DFT results

Task: estimate the LAK ΔSCF on r2SCAN geometries result for a Ga atom (with a share of the trapped electrons; neighbours O at 1.84, 1.90 and 2.03 Å; nearest metal Zn at 2.56 Å; 1.59 Å from the defect) at an O vacancy (charge 0; the missing O was bonded to 2 In, 1 Ga and 1 Zn; nearest metals Ga at 1.6 Å, In at 1.9 Å, Zn at 2.3 Å, In at 2.7 Å and Ga at 3.0 Å) in amorphous oxide with a metal composition of In:Ga:Zn = 1:1:2 (remark: not checked against measurements; a learned potential made the glass; includes a lasting rearrangement of the glass).
Answer: Ga 2p XPS binding energy shift vs. the mean over Ga atoms in the defect-free film -0.50 eV

Q: What does r2SCAN ΔSCF give for a Ga atom (neighbours O at 1.86, 1.86 and 1.87 Å; H at 1.56 Å; nearest metal Ga at 2.96 Å; 1.56 Å from the defect) at an O vacancy holding one H (charge +1; as H on metal; the missing O was bonded to 3 Ga; nearest metals Ga at 1.9 Å, Ga at 2.2 Å, Ga at 2.2 Å, Ga at 3.2 Å and Ga at 3.4 Å) in Ga2O3 with an amorphous structure (remark: not checked against measurements; a learned potential made the glass; without the cell's charged background, about 0.2 eV higher per unit of positive charge)?
A: The Ga 2p XPS binding energy shift vs. the mean over Ga atoms in the defect-free film is 0.10 eV.

Task: estimate the r2SCAN ΔSCF result for a Ga atom (neighbours O at 1.86, 1.88, 1.91, 1.96 and 2.04 Å; nearest metal In at 2.99 Å; 1.99 Å from the defect) at an O vacancy (charge +2; the missing O was bonded to 2 In and 1 Ga; nearest metals Ga at 2.0 Å, In at 2.0 Å, In at 2.5 Å, In at 3.4 Å and In at 3.4 Å) in a-InGaO (In:Ga = 2:1) (remark: not checked against measurements; a learned potential made the glass; without the cell's charged background, about 0.2 eV higher per unit of positive charge).
Answer: Ga 2p XPS binding energy shift vs. the mean over Ga atoms in the defect-free film -0.02 eV

Task: estimate the r2SCAN ΔSCF result for a Ga atom (neighbours O at 1.83, 1.87, 1.97, 1.99 and 2.03 Å; nearest metal Ga at 2.92 Å; 2.38 Å from the defect) at interstitial H (charge +1; as a hydroxyl; nearest metals Ga at 2.3 Å, Ga at 2.4 Å, Ga at 2.5 Å, Ga at 2.6 Å and Ga at 3.4 Å) in a-GaZnO (Ga:Zn = 5:1) (remark: not checked against measurements; a learned potential made the glass; includes a lasting rearrangement of the glass; without the cell's charged background, about 0.2 eV higher per unit of positive charge).
Answer: Ga 2p XPS binding energy shift vs. the mean over Ga atoms in the defect-free film 0.18 eV

Task: estimate the HSE06 ΔSCF on r2SCAN geometries result for a Ga atom (with a share of the trapped electrons; neighbours O at 1.84, 1.92 and 1.93 Å; nearest metal In at 2.60 Å; 3.58 Å from the defect) at interstitial H (charge -1; as a hydroxyl; nearest metals Ga at 2.4 Å, Ga at 2.5 Å, Ga at 2.6 Å, Ga at 2.6 Å and In at 2.8 Å) in a-InGaO (In:Ga = 1:2) (remark: not checked against measurements; a learned potential made the glass; metals trap two of the electrons, and in HSE06 such forms are almost never as stable as charge +1; includes a lasting rearrangement of the glass; without the cell's charged background, about 0.2 eV higher per unit of positive charge).
Answer: Ga 2p XPS binding energy shift vs. the mean over Ga atoms in the defect-free film -0.64 eV

Task: estimate the HSE06 ΔSCF result for a Ga atom (bonded to 2 O at 1.84 to 1.85 Å and 2 As at 2.42 to 2.46 Å; 1.9 Å from the defect's centre; 0.9 Å into the In0.5Ga0.5As from the interface) at an O vacancy (charge +2; at the interface) in a stack of Al2O3/cation-terminated In0.5Ga0.5As(001) (remark: atoms' shifts narrowly missed their lab check; one small model of the interface; the alloy is an ordered stand-in).
Answer: Ga 2p CLS vs. the mean BE in the defect-free In0.5Ga0.5As interior 0.03 eV

Q: What does r2SCAN ΔSCF give for a Ga atom (neighbours O at 1.83, 1.89 and 1.90 Å; H at 1.62 Å; nearest metal Zn at 2.85 Å; 1.62 Å from the defect) at an O vacancy holding one H (charge +1; as H on metal; the missing O was bonded to 2 Ga and 2 Zn; nearest metals Ga at 1.8 Å, Ga at 2.1 Å, Zn at 2.4 Å, Zn at 2.4 Å and Zn at 3.5 Å) in a-GaZnO (Ga:Zn = 1:1) (remark: not checked against measurements; a learned potential made the glass; without the cell's charged background, about 0.2 eV higher per unit of positive charge)?
A: The Ga 2p XPS binding energy shift vs. the mean over Ga atoms in the defect-free film is 0.23 eV.

Q: What does HSE06 ΔSCF on r2SCAN geometries give for a Ga atom (neighbours O at 1.83, 1.84, 1.87 and 1.92 Å; nearest metal In at 3.09 Å; 3.19 Å from the defect) at an O vacancy (charge +2; the missing O was bonded to 1 In, 2 Ga and 1 Zn; nearest metals In at 2.2 Å, Ga at 2.3 Å, Ga at 2.3 Å, Zn at 2.4 Å and Ga at 3.2 Å) in amorphous oxide with a metal composition of In:Ga:Zn = 1:2:1 (remark: not checked against measurements; a learned potential made the glass; includes a lasting rearrangement of the glass; without the cell's charged background, about 0.2 eV higher per unit of positive charge)?
A: The Ga 2p XPS binding energy shift vs. the mean over Ga atoms in the defect-free film is 0.66 eV.

Task: estimate the HSE06 ΔSCF on r2SCAN geometries result for a metal with a share of the trapped electrons at an O vacancy holding one H (charge -1; with two electrons trapped on metals) in a-GaZnO (Ga:Zn = 1:2) (remark: not checked against measurements; a learned potential made the glass; without the cell's charged background, about 0.2 eV higher per unit of positive charge; some sites may ionize in a larger cell; some sites include a lasting rearrangement of the glass; most sites are probably less stable than at charge +1).
Answer: avg. ΔBE(Ga 2p) (18 Ga sites, vs. mean Ga BE of the defect-free film) -0.60 eV, Ga 2p BE shift vs. the defect-free film's Ga mean (lowest of 18 Ga sites) -1.21 eV, highest Ga 2p core-level shift among 18 Ga sites, relative to the mean Ga 2p binding energy of the defect-free film 0.09 eV, avg. ΔBE(Zn 2p) (25 Zn sites, vs. mean Zn BE of the defect-free film) -0.16 eV, Zn 2p BE shift vs. the defect-free film's Zn mean (lowest of 25 Zn sites) -0.71 eV and highest Zn 2p core-level shift among 25 Zn sites, relative to the mean Zn 2p binding energy of the defect-free film 0.46 eV

Q: What does PBEsol ΔSCF on r2SCAN geometries give for the complex formed by cadmium replacing gallium and a vacancy on the phosphorus sublattice in zinc-blende gallium monophosphide (charge 0, atom: Ga with 3 P at 2.36 to 2.37 Å and 1 Cd at 3.12 Å, 2.3 Å from the defect) (remark: such values missed their lab check, which had only other elements; one k-point can split like atoms by about 0.3 eV; less sure, as charge may have moved towards the hole)?
A: The Ga 2p BE shift vs. pristine crystal is 0.01 eV.

Task: estimate the r2SCAN ΔSCF on HSE06 geometries result for a Ga atom (bonded to 4 N at 1.89 to 2.33 Å and 1 H at 1.94 Å; bonded to the added H; 4.3 Å into the Al0.25Ga0.75N from the interface at the N face (000-1) of GaN) at interstitial H (charge +1; 2.3 Å into the Al0.25Ga0.75N from the interface at the N face (000-1) of GaN) in a stack of fully strained Al0.25Ga0.75N on (0001) GaN (remark: atoms' shifts narrowly missed their lab check; one small model of the interface; the alloy is an ordered stand-in).
Answer: Ga 2p core-level shift relative to the same atom in the defect-free structure 1.08 eV

Task: estimate the r2SCAN ΔSCF result for Be on Ga's site next to Se on As's site in zinc-blende GaAs (F-43m) (charge 0, atom: Ga with 3 As at 2.44 to 2.45 Å and 1 Se at 2.55 Å, 2.6 Å from the defect) (remark: such values missed their lab check, which had only other elements; one k-point can split like atoms by about 0.3 eV).
Answer: Ga 2p BE shift vs. pristine crystal 0.33 eV, initial-state contribution to the Ga 2p core-level shift relative to the perfect crystal 0.29 eV and final-state term of the Ga 2p CLS (referenced to the defect-free bulk) 0.04 eV

Q: What does r2SCAN ΔSCF give for a Ga atom (with a share of the trapped electrons; neighbours O at 1.90, 2.07 and 2.23 Å; nearest metal Ga at 2.99 Å; 1.5 Å from the defect) at an O vacancy (charge 0; the missing O was bonded to 3 Ga; nearest metals Ga at 1.5 Å, Ga at 2.0 Å, Ga at 2.1 Å, In at 3.5 Å and Ga at 3.7 Å) in a-InGaO (In:Ga = 1:5) (remark: not checked against measurements; a learned potential made the glass)?
A: The Ga 2p XPS binding energy shift vs. the mean over Ga atoms in the defect-free film is -0.68 eV.

Task: estimate the HSE06 ΔSCF on r2SCAN geometries result for a Ga atom (neighbours O at 1.88, 1.91, 1.91 and 2.00 Å; H at 1.69 Å; nearest metal Zn at 2.91 Å; 1.69 Å from the defect) at interstitial H (charge -1; as H on metal; nearest metals Ga at 1.7 Å, In at 2.1 Å, In at 2.1 Å, In at 2.9 Å and Ga at 3.2 Å) in amorphous oxide with a metal composition of In:Ga:Zn = 3:2:1 (remark: not checked against measurements; a learned potential made the glass; usually not the lowest form at this charge; without the cell's charged background, about 0.2 eV higher per unit of positive charge).
Answer: Ga 2p XPS binding energy shift vs. the mean over Ga atoms in the defect-free film -0.16 eV

Task: estimate the LAK ΔSCF on r2SCAN geometries result for a Ga atom (with a share of the trapped electrons; neighbours O at 1.83 and 1.95 Å; H at 2.14 Å; nearest metal In at 2.68 Å; 2.06 Å from the defect) at an O vacancy holding one H (charge -1; as H on metal; the missing O was bonded to 3 Ga; nearest metals Ga at 1.5 Å, Ga at 2.1 Å, Ga at 2.4 Å, Ga at 3.7 Å and Ga at 3.8 Å) in amorphous oxide with a metal composition of In:Ga:Zn = 1:4:1 (remark: not checked against measurements; a learned potential made the glass; metals trap two of the electrons, and in HSE06 such forms are almost never as stable as charge +1; without the cell's charged background, about 0.2 eV higher per unit of positive charge).
Answer: Ga 2p XPS binding energy shift vs. the mean over Ga atoms in the defect-free film -0.38 eV

Q: What does HSE06 ΔSCF give for a Ga atom (bonded to 4 O at 1.83 to 1.94 Å; 2.8 Å from the defect's centre; 4.4 Å into the amorphous InGaZn4O7 from the interface) at an O vacancy (charge +2; 2.7 Å into the amorphous InGaZn4O7 from the interface) in a stack of amorphous HfO2 on amorphous InGaZn4O7 (remark: atoms' shifts narrowly missed their lab check; one small model of the interface; includes a wider rearrangement of the stack)?
A: The Ga 2p core-level shift relative to the same atom in the defect-free structure is 0.29 eV.